1. Fe2 Ti3 Zn1 in P4/mmm: HSE06 density of electronic states g(E) within roughly 0.2 eV on either side of the Fermi level 0.172 states/eV per atom, Hill-averaged shear modulus G_H 115.6 GPa, isotropic Young's modulus in the Voigt–Reuss–Hill (VRH) scheme 284.5 GPa, elastic constant C11 347.3 GPa, elastic constant C12 80.66 GPa, elastic constant C13 116.9 GPa
2. Ba2 Ca1 Eu1 Mg2 in I4/mmm: MACE-MPA-0 (machine-learned potential) (remark: not the ground state) Hill-averaged shear modulus G_H 10.19 GPa, isotropic Young's modulus in the Voigt–Reuss–Hill (VRH) scheme 25.22 GPa, highest Γ-point phonon frequency of the simulation cell 152.9 cm^-1, E_mix (ref. Ba3CaMg2 and Eu3CaMg2, both P4/mmm) 13.90 meV/atom, Poisson's ratio (Hill) 0.237, v_L (polycrystal) 2.943 km/s
3. Ag1 Cs2 F3 in Immm: HSE06 calculated band gap E_g 4.13 eV
4. Sn2ZnN in C2/m: PET-MAD-S 1.6 (machine-learned potential) volume per atom 18.0 Å3/atom
5. Cu3 Ta1 in P4/mmm: SG4 formation energy from the elements 0.09 eV/atom
6. As6 Hf4 Pb1 Sn1 in I-42m, +1.6% biaxial strain parallel to (100): r²SCAN lowest optical phonon frequency at Γ (imaginary shown as negative) -30.29 cm^-1
7. Al1 As1 Ga2 N2 in P3m1, lattice parameters set to Ga2AlN2P values: PET-MAD-S 1.6 (machine-learned potential) (remark: without LO-TO splitting) highest Γ-point phonon frequency 756 cm^-1
8. HfSn2S5Se in Cm: PET-MAD-S 1.6+D3(BJ) (machine-learned potential) Hill-averaged shear modulus G_H 22.27 GPa, isotropic Young's modulus in the Voigt–Reuss–Hill (VRH) scheme 55.55 GPa, Poisson's ratio (Hill) 0.247